Calculated properties

Within r2SCAN, Y3S4 (space group I4/mmm) is found to have an yttrium 4d density of states at the Fermi energy per eV per yttrium atom of 0.46 and a sulfur 3p density of states at the Fermi energy per eV per sulfur atom of 0.043.
Within r2SCAN+rVV10, AgGa2Te4 (space group P-42m) is found to have a silver 4d density of states at the Fermi energy per eV per silver atom of 0.19, a gallium 4s density of states at the Fermi energy per eV per gallium atom of 0.007, a gallium 4p density of states at the Fermi energy per eV per gallium atom of 0.035, a tellurium 5s density of states at the Fermi energy per eV per tellurium atom of 0.008 and a tellurium 5p density of states at the Fermi energy per eV per tellurium atom of 0.66.